Simulation summary

* fluorinated (1̄11) facet of m-HfO₂ carrying 18.3 F per nm², recoil ejection of F from the surface, kick 50° from the outward normal at a random open azimuth to the outermost F, which has 1 F-Hf bond to the surface, 1.31 nm² cell at 0 K: HSE06 on r2SCAN geometries (remark: not checked against measurements) unrelaxed binding energy of F (cost of removal as a neutral atom, all atoms fixed) 6.90 eV